{"formula": "a-SiO2 with 4.1 surface OH sites per nm²", "case": "gain peak (mostly the antisymmetric Si-O stretch of O bonded to two Si) in the infrared difference spectrum (after less before, reacting groups only, field normal to the surface, 20 cm-1 line width) of the step O-H* + Si(nPr)(OMe)3 → O-Si(OMe)3* + C3H8, 1.5 nm² cell", "xc": "r2SCAN+rVV10", "remark": "such values missed their lab check in r2SCAN+rVV10; one small patch, and a learned potential made the glass; the product may have lower forms", "harmonic frequency [cm^-1]": 1134}